{"compound": "monoclinic HfO2", "space_group": "P21/c", "system": "complex formed by substitutional Sc on the Hf site and substitutional Ta on the Hf site, charge +1, spin 1/2, about C1 symmetry, nucleus: Sc with 7 O at 2.05 to 2.31 Å, part of the defect, 2.19 Å from the atom with the most spin", "method": "HSE", "net spin within the atom's Voronoi cell [electrons]": -0.009, "site-projected net spin of s character (PAW sphere) [electrons]": -0.001, "integrated p spin density inside the atomic PAW sphere [electrons]": -0.002, "d-orbital spin population in the atom's PAW sphere [electrons]": -0.010}
{"compound": "zinc blende InP", "space_group": "F-43m", "system": "complex formed by substitutional O on the P site and substitutional O on the P site, charge +1, spin 1/2, about Cs symmetry, nucleus: In with 1 O at 2.43 Å and 2 P at 2.62 Å, with the most spin", "method": "PBEsol on HSE06 geometries", "remark": "this charge is never the stable one", "net spin within the atom's Voronoi cell [electrons]": 0.275}
{"compound": "monoclinic ZrO2", "space_group": "P21/c", "system": "La on Zr's site next to a vacancy of O, charge -2, spin 1/2, on the O site with 3 Zr at a mean 2.09 Å, about C1 symmetry, nucleus: La with 7 O at 2.26 to 3.16 Å, part of the defect, 3.57 Å from the atom with the most spin", "method": "PBEsol on HSE06 geometries", "net spin within the atom's Voronoi cell [electrons]": 0.033}
{"compound": "Si-I", "system": "complex formed by an In substitutional and a Cr interstitial, charge 0, spin 5/2, about C3v symmetry, nucleus: Si with 3 Si at 2.33 to 2.37 Å, 1 In at 2.60 Å and 1 Cr at 2.81 Å, 2.81 Å from the atom with the most spin, mean of 3 alike", "method": "DD-PBE0 on HSE06 geometries", "net spin within the atom's Voronoi cell [electrons]": 0.059}